Simulation summary

Task: estimate the optB88-vdW//rev-vdW-DF2 result for the reaction SiCl2I2* → SiClI2* + Cl* on Si-terminated TiSi(210) (axes b < c < a) (remark: the same calculation in rev-vdW-DF2 missed its lab check; it probably has a faster way to split; no saddle was found on the path).
Answer: energy of the proposed path's top relative to the gas-phase reactant -1.98 eV

Task: estimate the RPBE at r2SCAN's lattice result for a carbon substitutional on aluminum (CAl) in wurtzite AlN in No. 186 (charge -1, Cs symmetry, atom: the defect's C, with 3 N and 2 Al as neighbours).
Answer: single-atom (Einstein) wavenumber (stiffest axis, with all other atoms held) 687 cm-1

Q: What does r2SCAN with half a core hole give for an O atom (neighbours Zn at 1.96 Å (which has 4 O), Zn at 1.98 Å (4 O), Zn at 2.00 Å (4 O), Zn at 2.00 Å (4 O)) in a-InZnO (In:Zn = 1:3) (defect-free, quenched sample 4, 1 eV broadening, energy scale calibrated to ZnO's measured peak) (remark: such values missed their lab check; a learned potential made the glass)?
A: The onset of the O K-edge absorption (where the cross-section reaches 0.25 Mb) is 532.17 eV, the centroid of the O K-edge absorption (over 528 to 548 eV) is 538.82 eV, the peak energy of the O K-edge absorption (1st of 4 peaks) is 535.2 eV, the peak energy of the O K-edge absorption (2nd of 4 peaks) is 537.1 eV, the peak energy of the O K-edge absorption (3rd of 4 peaks) is 543.3 eV and the peak energy of the O K-edge absorption (4th of 4 peaks) is 546.7 eV.

Task: estimate the r2SCAN+rVV10 result for initially clean NiSi(010) (Pnma setting, b the shortest axis) after adsorption of 10.6 Cl/nm² (1.13 nm² cell) (remark: a rebuilt layer, which a real surface needn't reach; the starting surface has a lower form).
Answer: number of broken back bonds in the cell 13

Task: estimate the r2SCAN + dilute-defect thermodynamics result for HfSi in Pnma (0.2 at.% excess Si) (remark: this method missed its lab check on diffusion in compounds).
Answer: effective activation energy at 300 °C of diffusion by the Si vacancy, formation plus migration (along c) 7.57 eV, effective activation energy at 300 °C of diffusion by the Hf antisite-vacancy pair, formation plus migration (along c) 14.87 eV and effective activation energy at 300 °C of diffusion by the Si interstitial, formation plus migration (along c) 4.79 eV

Task: estimate the ωB97M-V//ωB97X-D3(BJ) result for removal of one neutral bromine atom from gaseous AsClBr⁻ to leave AsCl⁻ (remark: not checked against measurements; a ground state's spin is unsure).
Answer: dissociation energy at 0 K 3.07 eV

Task: estimate the PBE0-D3(BJ)//ωB97X-D3(BJ) result for the gas-phase electron-impact dissociative ionization e + C$_{2}$F$_{4}$ → CF$_{2}$⁺ + CF$_{2}$ + 2e (parent molecule: tetrafluoroethylene).
Answer: thermochemical threshold energy at 0 K 14.41 eV

Task: estimate the ωB97X-D3(BJ) result for gaseous RuMe(CO)⁻ (triplet, anion of: carbonyl(methyl)ruthenium) (remark: a ground state's spin is unsure).
Answer: Hirshfeld charge on the Ru atom 0.00 e, Hirshfeld charge on the methyl ligand -0.50 e, Hirshfeld charge on the carbonyl ligand -0.50 e, Hirshfeld spin population on the Ru atom 1.99, Hirshfeld spin population on the methyl ligand 0.05 and Hirshfeld spin population on the carbonyl ligand -0.04

Q: What does transition-state theory on optB88-vdW//r2SCAN+rVV10 give for bis(ethylcyclopentadienyl)ruthenium adsorbed on a full inhibitor layer of (dimethylamino)trimethylsilane (bound by SiMe3(NMe2) → SiC5H14N* + ½ H2; 2.0 per nm²) on bare tungsten(110) (1.48 nm² cell) (remark: not checked against measurements; with estimated vibrations)?
A: The Arrhenius activation energy of molecular desorption (250 °C) is 0.76 eV, the log10 of the rate constant of molecular desorption in s⁻¹ (150 °C) is 9.2, the log10 of the rate constant of molecular desorption in s⁻¹ (250 °C) is 11.0 and the log10 of the rate constant of molecular desorption in s⁻¹ (350 °C) is 12.1.

Q: What does rev-vdW-DF2 give for NH/CoSi$_{2}$(110) with mixed Co/Si termination (remark: this method missed its lab check)?
A: The formation energy (against NH3(g) and H2(g)) is -0.67 eV.

Q: What does B2GP-PLYP-D3(BJ)//ωB97X-D3(BJ) give for electron-impact ion-pair formation of Y⁺ and O⁻ from gas-phase YO (remark: not checked against measurements; a ground state's spin is unsure)?
A: The thermochemical threshold energy at 0 K is 11.97 eV.

Q: What does scalar-relativistic Hartree-Fock give for an isolated system of one neutral calcium atom and one neutral lanthanum atom (lowest electronic state found, relative to the separate atoms) (remark: not checked against measurements)?
A: The interaction energy (0.25 Å apart) is 11378.6 eV, the interaction energy (0.3 Å apart) is 7309.8 eV, the interaction energy (0.35 Å apart) is 4939.4 eV, the interaction energy (0.4 Å apart) is 3485.1 eV, the interaction energy (0.45 Å apart) is 2547.4 eV and the interaction energy (0.5 Å apart) is 1889.2 eV.

Task: estimate the r2SCAN result for Mg$_{3}$Co$_{2}$Ga$_{7}$ in No. 15 (r2SCAN structure, axes a < c < b).
Answer: product ρλ of resistivity and mean free path (constant mean free path, from the conductivity's mean over directions) 20.7 ×10⁻¹⁶ Ω m²

Q: What does r2SCAN give for a gallium substitutional on silicon (GaSi) in alpha-Si$_{3}$N$_{4}$ in No. 159 (on the 6c site with 4 N neighbours at a mean 1.73 Å)?
A: The Bader charge of the Ga atom (defect charge -1) is 1.77 e.

Task: estimate the HSE06 result for interstitial N in alpha-Al2O3 in R-3c (in its lowest form at each charge) (remark: not checked against measurements).
Answer: relaxation volume (charge 0) 10.7 Å³

Q: What does ωB97M-V//ωB97X-D3(BJ) give for the dipolar dissociation (DD) channel e⁻ + WF$_{5}$(NCO) → F⁻ + [WF$_{4}$(NCO)]⁺ + e⁻ (gas phase) (remark: not checked against measurements)?
A: The thermochemical threshold energy at 0 K is 9.86 eV.

Q: What does scalar-relativistic r2SCAN give for an isolated system of one neutral zirconium atom and one neutral osmium atom (lowest electronic state found, classical scattering by the repulsive part of the potential, by centre-of-mass energy) (remark: not checked against measurements)?
A: The momentum-transfer cross section (at 100 eV) is 4.70 Å², the momentum-transfer cross section (at 300 eV) is 3.23 Å², the momentum-transfer cross section (at 1000 eV) is 1.92 Å² and the momentum-transfer cross section (at 3000 eV) is 1.07 Å².

Q: What does LAK on r2SCAN geometries give for an O atom (bonded to 4 In; 3.28 Å from the defect) at interstitial H (charge -1; as H on metal; nearest metals In at 1.9 Å, In at 1.9 Å, In at 3.0 Å, In at 3.1 Å and In at 3.4 Å) in a-InZnO (In:Zn = 2:1) (remark: such values missed their lab check; a learned potential made the glass; the structure isn't a minimum in HSE06; usually not the lowest form at this charge)?
A: The quadrupole coupling C_Q of ¹⁷O is 2.56 MHz.

Q: What does r2SCAN give for interstitial O in amorphous In-Ga oxide (In:Ga = 2:1) (at a site where it rests at charge 0 as a peroxide ion, with O bonded to Ga at 1.90 Å, In at 2.28 Å, and O bonded to Ga at 1.89 Å, In at 2.48 Å, Fermi level at the conduction band minimum, against ½O2) (remark: a learned potential made the glass; not checked against measurements, and a related check on crystals missed; a single hole may be bound too weakly; one site in one model; a lower form of another sort isn't counted)?
A: The formation energy (charge -1) is 0.29 eV.

Q: What does HSE06 give for a pair made of a fluorine substitutional on carbon and a vacancy on the silicon sublattice (FC–VSi) in 4H-SiC in No. 186 (4H polytype, charge 0, spin 1/2, on the hexagonal site of C and the quasi-cubic site of Si, about C1 symmetry, nucleus: Si with 4 C at 1.83 to 1.90 Å, 1.83 Å from the atom with the most spin, the 3rd highest in isotropic coupling's size of 3 such) (remark: the isotropic part lacks core polarization)?
A: The isotropic ²⁹Si hyperfine coupling a is 28.6 MHz and the axial ²⁹Si hyperfine coupling b (A∥ = a + 2b) is -1.32 MHz.

Task: estimate the ωB97M-V/C-PCM//B3LYP-D4 result for the cleavage of the Ge–Si bond by NH$_{3}$ in water for the Ge(SiH$_{3}$)(OH)$_{2}$-SiH$_{3}$ cluster model of SiGe (3 further explicit waters, etchant at 1 mol/L, direct path with no adduct) (remark: this method missed its lab check; the change with temperature is unreliable; ωB97M-V's barriers for Ge and SiGe are far above those from measured etch rates).
Answer: log10 of the Eyring rate per bond in s⁻¹ (80 °C, 1 mol/L of etchant) -10.3

Task: estimate the r2SCAN+rVV10 result for a surface O atom (bonded to Si, and to Si of the adsorbate; level with the adsorbate-free surface's top heavy atom) beside reacted SiPh(OMe)3 (split into C8H11O2Si (on O) and CH3O (on Si)) on surface of dried amorphous SiO$_{2}$, with exposed Si atoms under strain and 1.4 free OH per square nanometre (coverage 0.69 per nm²) (remark: one small patch, and a learned potential made the glass; the surface is metastable, as it has a lower form; other products may be lower).
Answer: bond length O-Si 1.60 Å and bond length O-Si (to the adsorbate) 1.63 Å

Q: What does RPBE on r2SCAN geometries give for Zr on Al's site at the superlattice intrinsic stacking fault on (111) in Al3Sc in Pm-3m (with a shift of 1/3[-1-12]) (remark: not checked against measurements)?
A: The segregation energy (on the site nearest the fault plane, negative if bound) is -0.107 eV and the segregation energy (on the lowest site near the fault, negative if bound) is -0.193 eV.

Q: What does optB88-vdW//r2SCAN+rVV10 give for the reaction [C5H14NSi]* + Ta(NtBu)(NMe2)3 → NMe2* + [C5H14NSi]Ta(NtBu)(NMe2)2* (Ta(NtBu)(NMe2)3 = (tert-butylimido)tris(dimethylamido)tantalum) at a full inhibitor layer of (dimethylamino)trimethylsilane (bound by SiMe3(NMe2) → SiC5H14N* + ½ H2; 1.9 per nm²) on bare ruthenium(0001) (1.57 nm² cell) (remark: not checked against measurements; from a constrained structure, not a true saddle)?
A: The transition-state energy (relative to the separated reactants) is 2.07 eV and the activation barrier (from the adsorbed state) is 2.73 eV.

Task: estimate the optB88-vdW result for InMe3 adsorbed on bare C54-TiSi2(001) (coverage 0.64 per nm², intact) (remark: the thin slab distorts; the surface is metastable, as it has a lower form; at best metastable, as a reacted form is lower in r2SCAN+rVV10).
Answer: shortest bond from adsorbate C to surface Ti 2.30 Å

Task: estimate the r2SCAN+rVV10 result for HBr adsorbed on fluorinated monoclinic ZrO2(-111), with 18.0 F per nm² (coverage 0.75 per nm², intact) (remark: the surface is metastable, as it has a lower form).
Answer: net Bader charge on the adsorbate 0.07 e and vacuum level shift on adsorption -0.28 eV

Task: estimate the LAK ΔSCF on r2SCAN geometries result for an O atom (of a hydroxyl; neighbours In at 2.18 Å (which has 6 O), In at 2.19 Å (6 O); H at 0.981 Å; 0.98 Å from the defect) at interstitial H (charge +1; as a hydroxyl; nearest metals In at 2.7 Å, In at 2.7 Å, In at 2.7 Å, Ga at 3.0 Å and In at 3.3 Å) in a-InGaO (In:Ga = 1:1) (remark: a learned potential made the glass; without the cell's charged background, about 0.2 eV higher per unit of positive charge).
Answer: core-level O 1s binding-energy shift (relative to its element's mean in the defect-free film) 0.91 eV

Q: What does HSE06 on r2SCAN geometries give for a Ga atom (bonded to 6 O; 3.02 Å from the defect) at interstitial H (charge -1; as H on metal; nearest metals Ga at 1.6 Å, Ga at 2.6 Å, In at 2.7 Å, Zn at 2.9 Å and Ga at 3.0 Å) in InGaZnO$_{4}$ in the amorphous state (remark: such values missed their lab check; a learned potential made the glass; usually not the lowest form at this charge; the sign means little, as η is near 1)?
A: The quadrupole coupling C_Q of ⁷¹Ga is 9.1 MHz.

Task: estimate the PBE0-D3(BJ) result for gaseous Pt(MeCp)2.
Answer: shortest Pt-C distance (centre to ligand) 2.102 Å, longest Pt-C distance (centre to ligand) 2.774 Å, intrinsic atomic orbital charge on the central Pt 0.63 e and Bader charge on the central Pt 0.28 e

Task: estimate the HSE06+D3(BJ)//r2SCAN+rVV10 result for Al_6 on 2D hexagonal BN (monolayer) (lowest form found, unreacted with the surface) (remark: the same calculation in r2SCAN+rVV10 missed its lab check).
Answer: binding energy per atom against isolated adatoms (positive if bound) 1.66 eV, binding energy per atom against free atoms (positive if bound) 2.09 eV and energy to split into adsorbed clusters of 4 and 2 atoms 3.34 eV

Q: What does r2SCAN give for an O atom (bonded to 2 In and 2 Zn; 3.76 Å from the defect) at interstitial H (charge +1; as a hydroxyl; nearest metals Zn at 2.6 Å, In at 2.7 Å, In at 2.7 Å, In at 2.9 Å and Zn at 2.9 Å) in amorphous In-Ga-Zn-O (In:Ga:Zn = 5:1:6) (remark: not checked against measurements; a learned potential made the glass; without the cell's charged background, about 0.2 eV higher per unit of positive charge; with the core hole its sign may differ)?
A: The initial-state O 1s binding-energy shift (relative to its element's mean in the defect-free film) is -0.27 eV and the initial-state O 1s binding-energy shift (relative to the same atom without the defect) is -0.08 eV.

Q: What does r2SCAN give for a free-standing 4.12 nm thick (0001) film of WC in P-6m2 (29 atomic layers, both faces W-terminated, 300 K, current along [1-100]) (remark: not checked against measurements)?
A: The ballistic conductance per width (Fermi level shifted by -0.2 eV) is 19.9 G₀/nm, the ballistic conductance per width (Fermi level shifted by -0.1 eV) is 17.6 G₀/nm, the ballistic conductance per width (Fermi level shifted by +0.1 eV) is 13.5 G₀/nm and the ballistic conductance per width (Fermi level shifted by +0.2 eV) is 11.6 G₀/nm.